According to r²SCAN+rVV10, Br<sub>4</sub>Rb<sub>2</sub>Zn (P2<sub>1</sub>/c) has a 4p orbital population per Rb atom (occupied states) of 6.0, a normalized first moment of the occupied Rb 4p projected density of states about the VBM of -9.18 eV, a 3d orbital population per Zn atom (occupied states) of 10, a normalized first moment of the occupied Zn 3d projected density of states about the VBM of -5.29 eV, a 4p orbital population per Br atom (occupied states) of 5.7 and a normalized first moment of the occupied Br 4p projected density of states about the VBM of -1.10 eV.

According to r2SCAN meta-GGA, CrIr<sub>2</sub>Na<sub>2</sub>S<sub>6</sub> (C2/m) has a principal component of the electric field gradient at the sodium site of -0.25 ×10²¹ V/m², a Na-site field-gradient asymmetry parameter of 0.53, a magnitude of e²qQ/h at the Na site of 0.637 MHz, a position of the highest-frequency peak in the sodium NQR spectrum of 0.333 MHz, a principal component of the electric field gradient at the chromium site of 1.55 ×10²¹ V/m² and a Cr-site field-gradient asymmetry parameter of 0.63.

According to r²SCAN+rVV10, C<sub>10</sub>H<sub>10</sub>AgBF<sub>4</sub>N<sub>4</sub>S (P2<sub>1</sub>2<sub>1</sub>2) has a conduction-band effective mass of 6.20 m_e.

According to r2SCAN meta-GGA, AgGa<sub>12</sub>Y<sub>4</sub> (Im-3m) has an elastic stiffness C11 of 134 GPa, an elastic stiffness C12 of 53.6 GPa and an elastic stiffness C44 of 52.8 GPa.